Computed values

Crystal & Space group & Case & observed & Method & Remark & Result \\
\hline
RbBrF$_2$ & R$\bar{3}$m & (0001) in-plane biaxial strain of -2.25%, no out-of-plane cell relaxation & - & GGA-PBEsol & - & elastic strain energy 2.963 meV/atom; average in-plane stress (tensile positive) -0.832 GPa \\
PbCdSSe & P$\bar{6}$m2 & - & - & HSE06 & - & lowest zone-center optical phonon frequency (negative if imaginary) 26.07 cm⁻¹ \\
HfSSe & P$\bar{3}$m1 & - & - & SCAN & doubtful: it includes the strain energy of another functional's geometry & E$_f$ -1.65 eV per atom \\
Ga2Al3P3Sb2 & R3m & on the lattice of Ga2Al3P3As2 & - & GGA-PBEsol & without LO-TO splitting & highest Γ-point phonon frequency 465 cm⁻¹ \\
damiaoite (In$_2$Pt) & - & +2.25% strain along the [110] axis, no transverse cell relaxation & - & r2SCAN+SOC & - & N(E) within ~0.2 eV of E$_F$ 0.377 states/eV per atom; average band velocity magnitude at E$_F$ 11.15 10⁵ m/s; elastic strain energy 5.067 meV/atom; applied uniaxial stress (σ > 0 for tension) 3.272 GPa \\
sodium sulfhydrate & P2$_1$/m & - & - & PET-OMat-S (machine-learned potential) & - & average volume per atom 17.5 Å³ per atom \\
Hf$_2$Ge & I4/mcm & +3% shear, axes [001] and [110] & - & GGA-PBEsol & - & N(E) within ~0.2 eV of E$_F$ 0.391 states/eV per atom; elastic strain energy 6.256 meV/atom; shear stress σ$_s$ 3.543 GPa \\
Sb2S3 & P21/m & - & Sb2S3 (amorphous, orange): formation enthalpy -147.3 kJ/mol, or -0.3053 eV/atom (298 K) & r²SCAN & - & E$_f$ -0.27 eV per atom \\
ordered In$_{0.5}$Ga$_{0.5}$As$_{0.75}$Sb$_{0.25}$ & P3m1 & - & - & GFN1-xTB (tight binding) & - & average volume per atom 26.6 Å³ per atom \\
BiLuO$_2$I$_2$ & P4mm & - & - & HSE06+D3(BJ) & - & bulk modulus 43 GPa \\
YSc2AlN4 & R-3m & -0.8% biaxial strain in the (10-10) plane & - & GGA-PBEsol & - & lowest zone-center optical phonon frequency (negative if imaginary) 140.7 cm⁻¹ \\
GaZnPdRh & P4mm & - & - & r²SCAN & - & E$_f$ -0.64 eV per atom \\
GaPtTa & F$\bar{4}$3m & +1% uniaxial strain parallel to [110] & - & GGA-PBEsol & - & elastic strain energy 1.065 meV/atom; applied uniaxial stress (σ > 0 for tension) 2.141 GPa \\
CsTlO2 & R-3m & -2.25% biaxial strain in the (0001) plane & - & LDA & - & average volume per atom 16.8 Å³ per atom \\
alpha-bismuth sesquioxide & - & under biaxial strain of +0.8% in the (001) plane & unstrained Bi2O3 (P21/c): band gap 2.8 eV (approximate) & evGW0@PBEsol & - & calculated bandgap energy 3.23 eV \\
AlNiPt$_2$ & P4/mmm & - & - & HSE06 & - & C13 186.7 GPa; C33 296.8 GPa; C44 93.85 GPa; Poisson's ratio (Voigt–Reuss–Hill average) 0.337; polycrystalline longitudinal sound velocity 4.835 km/s; transverse wave speed c$_T$ in a polycrystalline solid 2.397 km/s \\
OsSe2 & Pa-3 & - & - & r²SCAN & - & bulk modulus 174 GPa \\
ordered SnPbSTe$_{0.5}$Se$_{0.5}$ & Pm & - & - & r2SCAN+rVV10 & - & average nearest-neighbor distance at the 3-coordinate Pb site 2.954 Å \\
Zr3C2 & P-3m1 & +0.75% biaxial strain in the (11-20) plane & - & r²SCAN & - & average volume per atom 15.9 Å³ per atom \\
Rh$_5$Nb & Cmmm & under biaxial strain of +1.2% in the (001) plane & - & PET-OMAD-S (machine-learned potential) & - & elastic strain energy 5.259 meV/atom; average in-plane stress (tensile positive) 4.888 GPa \\
orthorhombic nickel monogermanide & - & -1.5% uniaxial strain parallel to [010] & - & r2SCAN+rVV10 & doubtful & elastic strain energy 0.746 meV/atom \\
Sc$_3$C$_2$ & R$\bar{3}$m & - & - & r²SCAN & - & E$_f$ -0.65 eV per atom \\
Cd$_4$RbP$_2$As & R$\bar{3}$m & under biaxial strain of +0.5% in the (0001) plane & - & BEEF-vdW & without LO-TO splitting & highest Γ-point phonon frequency 253 cm⁻¹ \\
PtBaP$_2$ & P2/m & - & - & MACE-MPA-0 (machine-learned potential) & - & bulk modulus 74 GPa \\
Co$_2$LuLaSi$_2$ & Imma & +2.4% uniaxial strain parallel to [100] & - & HSE06 & doubtful & calculated bandgap energy 0.23 eV \\
Sc$_3$YS$_4$ & Pm$\bar{3}$m & - & - & HSE06 & doubtful: it includes the strain energy of another functional's geometry & enthalpy of mixing ΔH$_{mix}$ from the Fm$\bar{3}$m end members ScS and YS 33.09 meV/atom \\
ordered Cd$_{0.25}$Zn$_{0.75}$S$_{0.75}$Te$_{0.25}$ & Cm & +3% strain along the [100] axis, no transverse cell relaxation & - & LDA & - & calculated bandgap energy 0.00 eV \\
TiZrAs$_2$O & C2/m & - & - & SevenNet-0 (machine-learned potential) & - & lowest zone-center optical phonon frequency (negative if imaginary) 21.70 cm⁻¹ \\
FeLu$_3$Sb & P4/mmm & lattice fixed to that of La$_3$FeSb & - & HSE06 & without LO-TO splitting & highest Γ-point phonon frequency 172 cm⁻¹ \\
Al$_3$BP$_4$ & Amm2 & - & - & r²SCAN & - & calculated bandgap energy 1.27 eV \\
L12 InPt$_3$ & Pm$\bar{3}$m & - & - & GGA-PBEsol & - & electron-phonon coupling parameter 0.396; electronic mean free path at T = 300 K 5.658 nm \\
B$_6$NP$_5$ & Pmm2 & - & - & GGA-PBEsol & - & effective mass of electrons 0.40 m₀ \\